DFT results

We ran MACE-MPA-0 (machine-learned potential) on beta-Y2Si2O7 (C2/m) (+0.5% uniaxial strain along [010]) and found that its strain energy is 0.104 meV atom⁻¹ and its uniaxial stress σ (positive in tension) is 0.497 GPa.
We ran MACE-MPA-0 (machine-learned potential) on Sc2GaAlO6 (Cm) (-3% uniaxial strain along [010], other dimensions held) and found that its strain energy is 9.979 meV atom⁻¹ and its uniaxial stress σ (positive in tension) is -9.640 GPa.